According to DFT-HSE06, Rb₂Li₂SeTe (P4mm) (remark: doubtful) has a hole mass (harmonic mean over directions) of 0.845 m_e.